First-principles data

When OH on NiAl(110) with mixed Al/Ni termination (surface cell area 0.94 nm²) is calculated with rev-vdW-DF2 (remark: not checked against measurements; the surface itself rearranges), the mean formation energy per adsorbate (12.8 per nm², against H2O(g) and H2(g)) is -0.94 eV and the mean formation energy per adsorbate (14.9 per nm², against H2O(g) and H2(g)) is -0.90 eV.

When a Zn atom (bonded to 4 O; 2.74 Å from the defect) at an O vacancy (charge +2; the missing O was bonded to 1 In and 3 Zn; nearest metals Zn at 2.0 Å, In at 2.2 Å, Zn at 2.4 Å, Zn at 2.7 Å and Zn at 3.3 Å) in InGaZnO<sub>4</sub> in the amorphous phase is calculated with HSE06 on r²SCAN geometries (remark: such values missed their lab check; a learned potential made the glass; includes a lasting rearrangement of the glass), the quadrupole coupling C_Q of ⁶⁷Zn is -17.7 MHz.

We ran LAK + Boltzmann transport with a constant relaxation time on Ge<sub>2</sub>InLa<sub>2</sub> (P4/mbm, No. 127) (r2SCAN-relaxed structure) (remark: the same calculation in r2SCAN missed its lab check on Hall coefficients for a constant mean free path; the mean Hall coefficient's sign depends on the scattering that is assumed; so anisotropic that a polycrystal's value can lie far from the mean) and found that its ordinary weak-field Hall coefficient at 295 K (negative if electron-like) (field along a) is -2.19 ×10⁻¹⁰ m³/C, its ordinary weak-field Hall coefficient at 295 K (negative if electron-like) (field along c) is 3.88 ×10⁻¹⁰ m³/C and its ordinary weak-field Hall coefficient at 295 K (negative if electron-like) (averaged over directions) is -0.166 ×10⁻¹⁰ m³/C.

When Si(100)-(2×1) with one OH and one H on each dimer (OH all on the same side of the row) and adsorbed GaCl<sub>3</sub> (molecularly adsorbed at 0.85 per nm²) is calculated with HSE06-D3//r²SCAN+rVV10 (remark: not checked against measurements; counts from the monomer, though the vapour can be largely dimers), the adsorption energy (negative if bound) is -1.59 eV.

When the reaction Ir(Cp)* + H* → Ir* + CpH* on Si-terminated IrSi(011) (axes b < a < c) is calculated with r²SCAN+rVV10//rev-vdW-DF2 (remark: this method puts whole depositions too far uphill), the reaction energy (each species adsorbed separately) is 1.26 eV.

We ran r²SCAN-D4//ωB97X-D3(BJ) on an intermediate of the gas-phase reaction Zr(N(CH3)2)4 + cyclo[OSiH2OSiH2] → Zr(OSiH2OSiH2N(CH3)2)(N(CH3)2)3 (singlet, with both the old and the new bonds; second reactant: a molecular model of a siloxane ring of two Si; surface modeled: silica) (remark: not checked against measurements) and found that its enthalpy at 298 K relative to the separated reactants is -124.3 kJ/mol.

When titanium aluminide (P4/mmm, No. 123) (L10 structure, in tension along [001], other stresses relaxed) is calculated with DFT-r2SCAN (remark: past the first instability in r2SCAN), the distance between the Ti-Al neighbours that the load stretches most (at 20% tensile strain) is 3.091 Å, the distance between the Ti-Al neighbours that the load stretches most (at 22.5% tensile strain) is 3.128 Å, the distance between the Ti-Al neighbours that the load stretches most (at 25% tensile strain) is 3.166 Å, the distance between the Ti-Al neighbours that the load stretches most (at 27.5% tensile strain) is 3.205 Å, the distance between the Ti-Al neighbours that the load stretches most (at 30% tensile strain) is 3.244 Å and the distance between the Ti-Al neighbours that the load stretches most (at 32.5% tensile strain) is 3.284 Å.

We ran HSE06 on r²SCAN+rVV10 geometries on lanthanum-doped wurtzite GaN (16.7% of cation sites) (biaxially strained (0%) (0001) film, single Ga<sub>40</sub>La<sub>8</sub>N<sub>48</sub> SQS, coherent polarization reversal through the layered hexagonal phase) and found that its calculated band gap (at the transition state) is 2.16 eV.

When an isolated pair of neutral N and Mg atoms (lowest electronic state found, classical scattering by the repulsive part of the potential, by centre-of-mass energy) is calculated with scalar-relativistic MP2 (remark: not checked against measurements; less sure, as one determinant describes the pair poorly), the momentum-transfer cross section (at 100 eV) is 1.75 Å², the momentum-transfer cross section (at 300 eV) is 0.878 Å², the momentum-transfer cross section (at 1000 eV) is 0.373 Å² and the momentum-transfer cross section (at 3000 eV) is 0.135 Å².

When gadolinium-doped wurtzite GaN (50% of cation sites) (0 GPa, Ga<sub>24</sub>Gd<sub>24</sub>N<sub>48</sub> quasirandom supercell, single configuration) is calculated with DFT-HSE06 (remark: the same calculation in r2SCAN+rVV10 missed its lab check), the optical permittivity perpendicular to c is 5.83 and the optical permittivity along c is 5.95.

We ran transition-state theory on ωB97M-V//r²SCAN+rVV10 on the reaction O-H* + Si(nPr)Cl3 → O-Si(nPr)Cl2* + HCl (Si(nPr)Cl3 = trichloro(propyl)silane) on amorphous SiO<sub>2</sub> surface bearing 4.1 OH groups per nm² (1.45 nm² supercell, gas pressure 10 Pa) (remark: r2SCAN+rVV10 missed its lab check on sticking probabilities; one patch of a glass that a learned potential made; the slab has a lower form) and found that its Arrhenius activation energy of the reaction from the adsorbed state (250 °C) is 1.33 eV, its log10 of the rate constant of the reaction from the adsorbed state in s⁻¹ (250 °C) is -1.4, its log10 of the reverse rate constant in s⁻¹ (250 °C) is -3.2 and its log10 of the reaction probability per collision (250 °C) is -11.7.

We ran HSE06+rVV10 on r²SCAN+rVV10 geometries on In adatom on free-standing h-BN monolayer containing a four-atom nanopore (one N and its three nearest neighbours) with O in place of its 6 rim atoms (remark: not checked against measurements) and found that its barrier to pass through the sheet from where it lands is 0.89 eV.

When O in place of one Ru atom 0.2 Å below the Ru/Si-terminated CsCl-type RuSi(110) surface (O relaxes off the site) is calculated with BEEF-vdW on rescaled rev-vdW-DF2 geometries (remark: the same calculation in rev-vdW-DF2 missed its lab check on pure metals), the substitution energy (O taken from gaseous H2O minus H2, Ru returned to solid Ru) is 1.12 eV and the segregation energy (from the like site 4.2 Å deep, negative if this site is favored) is -2.78 eV.

We ran r²SCAN + SOC + Boltzmann transport with a constant mean free path on B1 niobium(IV) carbide (r2SCAN-relaxed structure) (remark: the same calculation in r2SCAN missed its lab check) and found that its ordinary weak-field Hall coefficient at 295 K (negative if electron-like) is -0.914 ×10⁻¹⁰ m³/C.

We ran BEEF-vdW on rescaled rev-vdW-DF2 geometries on a layer of atomic O on the Al/Sc-terminated Al3Sc(111) surface (4.6 O atoms/nm²) (remark: the same calculation in rev-vdW-DF2 missed its lab check on pure metals) and found that its mean adsorption energy per O atom (O taken from gaseous H2O minus H2, negative if exothermic) is -2.24 eV.

When Ni at the Σ5 (310)[001] symmetric tilt grain boundary in fcc Rh (substituting for Rh, 4.38 solute atoms per nm²) is calculated with DFT (LDA) (remark: the functionals differ on the solute's moment), the magnetic moment of the Ni solute is 0.00 μB.

When gaseous SiPh(NMe2)3 is calculated with PBE0-D3(BJ), the dipole moment is 0.25 D, the HOMO energy is -6.03 eV, the calculated HOMO-LUMO gap is 5.56 eV, the zero-point energy is 894.6 kJ/mol, the standard entropy at 298 K is 588 J/(mol K) and the harmonic wavenumber of the strongest infrared band is 1023 cm-1.

When Cd-substituted InP (F-43m, 3.12% Cd occupancy on the In site, 6.1×10²⁰ cm⁻³) (regular array of uncharged dopant atoms, r2SCAN+rVV10-optimized cell of the undoped host, spin-orbit effects omitted) is calculated with LAK on r²SCAN geometries (remark: not checked against measurements), the Fermi level below the valence band edge is 0.156 eV and the Fermi level below the conduction band edge is 1.728 eV.

When Zn on B's site at the intrinsic stacking fault on (111) in BN (boron nitride) (F-43m, No. 216) (net charge -1 e) is calculated with DFT-r2SCAN, the Bader charge of Zn (on the site nearest the fault plane) is 1.16 e, the distance from Zn to its nearest atom (on the site nearest the fault plane) is 1.815 Å, the Bader charge of Zn (far from the fault) is 1.14 e and the distance from Zn to its nearest atom (far from the fault) is 1.814 Å.

We ran DFT-r2SCAN on wurtzite Al0.67Sc0.33N with Zn on 4.17% of the cation sites and O on 4.17% of the anion sites (stress-free, one quasi-random Al30Sc16Zn2N46O2 cell) (remark: not checked against measurements) and found that its lattice constant a is 3.277 Å and its lattice constant c is 4.983 Å.

When N on O's site next to a vacancy of In in bixbyite In2O3 (Ia-3) (charge +2, C1 symmetry) is calculated with DFT-r2SCAN (remark: the defect has a further local mode, which wasn't calculated), the mean distance from N to 2 O neighbours (for the defect's N) is 1.259 Å and the net spin moment is 0 μB.

When atomic N adlayer on Al-terminated Al<sub>3</sub>Ta(110) (surface cell area 1.4 nm²) is calculated with r²SCAN+rVV10//rev-vdW-DF2 (remark: not checked against measurements; the surface itself rearranges; at best metastable in rev-vdW-DF2; lies above a mixture of thinner and denser layers in rev-vdW-DF2; may be too high, as it was run without spin; may be far too high, as forms that rebuild the surface were set aside), the mean formation energy per adsorbate (8.6 per nm², against N2(g)) is -0.92 eV and the mean formation energy per adsorbate (10.8 per nm², against N2(g)) is -0.89 eV.

When Cu at the coincidence interface of Al(111) with Ti-terminated TiN(111) (one solute atom per 0.90 nm², matched at 13:12 surface cells, rotated by 16.1°, TiN strained by -1.7% and -1.7%) is calculated with DFT-PBEsol (remark: the same calculation in r2SCAN missed its lab check; an idealized interface, with no sites tried inside the TiN; the fracture surfaces are metastable; a lower, rearranged form isn't counted; the conductor would break within itself first), the Rice-Wang change in the work of separation per solute atom (negative if embrittling) (solute on the Al fracture surface) is 0.11 eV.

We ran DFT-r2SCAN on CdNNi<sub>3</sub> (Pm-3m, No. 221) (r2SCAN-relaxed structure) and found that its product ρλ of resistivity and mean free path (constant mean free path) is 13.7 ×10⁻¹⁶ Ω m².